Calculated properties

K4Pd2S3O3 (space group Cm)
functional: BLYP
remark: doubtful: it includes the strain energy of another functional's geometry
E_mix (ref. K2PdO3 and K2PdS3, both C2/m): 68.62 meV/atom

K4Pd2S5O (space group Cm)
functional: optPBE-vdW
E_mix (ref. K2PdO3 and K2PdS3, both C2/m): 30.74 meV/atom